{"compound": "Zr4CN", "space_group": "#74", "system": "start: r²SCAN", "method": "G0W0@r2SCAN", "τ_e at 2 eV (G₀W₀) [fs]": 4.8, "mean free path for inelastic scattering of 2 eV electrons at the G0W0 level [nm]": 1.6, "τ_h at 2 eV (G₀W₀) [fs]": 3.3, "hole λ_inel (2 eV, G₀W₀) [nm]": 0.9, "mean free path for inelastic scattering of 5 eV electrons at the G0W0 level [nm]": 0.4}
{"compound": "MgTi3N4", "space_group": "#65", "method": "G0W0@r2SCAN", "τ_e at 2 eV (G₀W₀) [fs]": 2.6, "mean free path for inelastic scattering of 2 eV electrons at the G0W0 level [nm]": 0.5, "mean free path for inelastic scattering of 5 eV electrons at the G0W0 level [nm]": 0.335, "τ_h at 2 eV (G₀W₀) [fs]": 9.2, "hole λ_inel (2 eV, G₀W₀) [nm]": 3.9}
{"compound": "A15 Mo3Ge", "method": "G0W0@r2SCAN", "τ_e at 2 eV (G₀W₀) [fs]": 9.3, "mean free path for inelastic scattering of 2 eV electrons at the G0W0 level [nm]": 3.14, "mean free path for inelastic scattering of 5 eV electrons at the G0W0 level [nm]": 0.8, "τ_h at 2 eV (G₀W₀) [fs]": 15.3, "hole λ_inel (2 eV, G₀W₀) [nm]": 4.3}
{"compound": "In4SnBi4", "space_group": "#87", "method": "G0W0@r2SCAN", "τ_e at 2 eV (G₀W₀) [fs]": 9.9, "mean free path for inelastic scattering of 2 eV electrons at the G0W0 level [nm]": 7.2, "mean free path for inelastic scattering of 5 eV electrons at the G0W0 level [nm]": 1.55, "τ_h at 2 eV (G₀W₀) [fs]": 6.4, "hole λ_inel (2 eV, G₀W₀) [nm]": 4.9}